DFT results

An O atom (neighbours Ga at 1.89 Å (which has 5 O), Zn at 1.95 Å (4 O), In at 2.16 Å (6 O)) in a-InGaZnO4 obtained at a quenching rate of 3 K ps⁻¹ (pristine, quenched model 8, 1 eV broadening, energies calibrated against the measured ZnO peak) was studied in LAK with a full core hole on r2SCAN geometries (remark: such values missed their lab check; a learned potential made the glass), where its onset of the O K-edge absorption (where the cross-section reaches 0.25 Mb) equals 531.93 eV, its centroid of the O K-edge absorption (over 528 to 548 eV) equals 538.69 eV, its peak energy of the O K-edge absorption (1st of 3 peaks) equals 533.5 eV, its peak energy of the O K-edge absorption (2nd of 3 peaks) equals 536.3 eV and its peak energy of the O K-edge absorption (3rd of 3 peaks) equals 546.5 eV.